DFT results

aluminum niobate in C2/c, No. 15 was studied in HSE06, where its energy of formation equals -2.85 eV per atom.
the strontium magnesium bismuth phosphide Sr2MgBiP in Cmc21, No. 36 was studied in r2SCAN, where its energy of formation equals -1.09 eV per atom.
AgLi2NaRb4Te4 in I-42m, No. 121 was studied in r2SCAN, where its energy of formation equals -1.11 eV per atom.
SrAsP2 in P-1 was studied in r²SCAN+D3(BJ) (remark: doubtful: it includes the strain energy of another functional's geometry), where its energy of formation equals -0.76 eV per atom.
BaO7Sb2Sr in Amm2, No. 38 was studied in rMS-RPBEl (remark: doubtful: it includes the strain energy of another functional's geometry), where its energy of formation equals -1.84 eV per atom.
BrClCsF in P63mc, No. 186 was studied in SevenNet-l3i5+D3(BJ) (machine-learned potential), where its energy of formation equals -1.58 eV per atom.
the yttrium nickel germanide Y2NiGe2 in C2/m, No. 12 was studied in OFR2 (remark: doubtful: it includes the strain energy of another functional's geometry), where its energy of formation equals -0.88 eV per atom.
Within LDA, AgCsS3Te in P21/c, No. 14 (remark: doubtful: it includes the strain energy of another functional's geometry) is found to have an energy of formation of -0.48 eV per atom.
Sc2NiIn2Sn4 intermetallic in Cmmm, No. 65 was studied in r²SCAN+rVV10 (remark: doubtful: it includes the strain energy of another functional's geometry), where its energy of formation equals -0.42 eV per atom.
Al2As3GaIn3Sb3 in P31m, No. 157 was studied in HSE06, where its energy of formation equals -0.33 eV per atom.
A sheet of Au2SbF8 in C2/m (1 layer) was studied in HSE06+D3(BJ) (remark: doubtful: it includes the strain energy of another functional's geometry), where its energy of formation equals -1.40 eV per atom.
Within r²SCAN+rVV10, the hafnium zirconium nickel arsenide Hf2ZrNi4As4 in I-42m, No. 121 is found to have an energy of formation of -0.78 eV per atom.
Within MACE-MPA-0 (machine-learned potential), the bismuth tin oxide Bi2SnO5 in Cmc21, No. 36 is found to have an energy of formation of -1.49 eV per atom.
Within WC, AsB4Mo10P in I422, No. 97 (remark: doubtful: it includes the strain energy of another functional's geometry) is found to have an energy of formation of -0.40 eV per atom.
Sr2PdGa10 intermetallic in I4/mmm, No. 139 was studied in HSE06 (remark: doubtful: it includes the strain energy of another functional's geometry), where its energy of formation equals -0.48 eV per atom.
Within PBEsol, AgCd2Cu3Ge2S2Te6 in P1, No. 1 is found to have an energy of formation of -0.18 eV per atom.
Al3GaO4 in C2 was studied in PBEsol, where its energy of formation equals -2.24 eV per atom.
Within PBEsol, Sc2Ti2Cu8InGa3 in I4/mmm is found to have an energy of formation of -0.13 eV per atom.
Cu4In4S3Se5 in Imm2, No. 44 was studied in optPBE-vdW, where its energy of formation equals -0.49 eV per atom.
the tantalum chromium sulfide Ta2CrS6 in C2/m, No. 12 was studied in r²SCAN+D3(BJ), where its energy of formation equals -1.19 eV per atom.
Within PBEsol, L12 AgPt3 in Pm-3m, No. 221 is found to have an energy of formation of 0.03 eV per atom.
Within LDA, the vanadium nickel antimonide VNi12Sb3 in P4/mmm, No. 123 (remark: doubtful: it includes the strain energy of another functional's geometry) is found to have an energy of formation of -0.19 eV per atom.
AlAs3Ga3Sb in Cm, No. 8 was studied in r2SCAN, where its energy of formation equals -0.40 eV per atom.
Within PBEsol, Cd2Mg2STe3 in Cm, No. 8 is found to have an energy of formation of -0.68 eV per atom.